r2SCAN gives an In atom (bonded to 6 O at 2.09 to 2.61 Å) in amorphous In-Ga-Zn-O (In:Ga:Zn = 2:1:1) (defect-free, melt-quenched sample 2) (remark: such values missed their lab check, which had only other elements; a learned potential made the glass) an indium-115 quadrupolar coupling C_Q of 157 MHz and a η_Q of 0.25.
LAK on r²SCAN geometries gives an In atom (with a share of the trapped electrons; neighbours O at 2.11, 2.11 and 2.17 Å; nearest metal Ga at 2.68 Å; 1.59 Å from the defect) at an O vacancy (charge 0; the missing O was bonded to 1 In and 2 Ga; nearest metals In at 1.6 Å, Ga at 1.6 Å, Ga at 2.5 Å, Ga at 3.3 Å and Ga at 3.6 Å) in low-density amorphous structure of InGaZnO4 at 4.75 grams per cubic centimetre (remark: such values missed their lab check, which had only other elements; a learned potential made the glass; includes a lasting rearrangement of the glass) an indium-115 quadrupolar coupling C_Q of -266 MHz and a η_Q of 0.50.
HSE06 on r²SCAN geometries gives an In atom (bonded to 5 O at 2.09 to 2.19 Å) in amorphous In-Zn mixed oxide with a molar In-to-Zn ratio of 1:1 (defect-free, melt-quenched sample 3) (remark: such values missed their lab check, which had only other elements; a learned potential made the glass; the sign means little, as η is near 1) an indium-115 quadrupolar coupling C_Q of 153 MHz.
r2SCAN predicts that an In atom (bonded to 6 O at 2.11 to 2.32 Å) in amorphous In-Ga-Zn-O (In:Ga:Zn = 5:1:3) (defect-free, melt-quenched sample 3) (remark: such values missed their lab check, which had only other elements; a learned potential made the glass) has an indium-115 quadrupolar coupling C_Q of -168 MHz and a η_Q of 0.09.
HSE06 on r²SCAN geometries gives an In atom (bonded to 6 O at 2.10 to 2.27 Å) in amorphous In2O3 (defect-free, quenched sample 1) (remark: such values missed their lab check, which had only other elements; a learned potential made the glass) an indium-115 quadrupolar coupling C_Q of -81 MHz.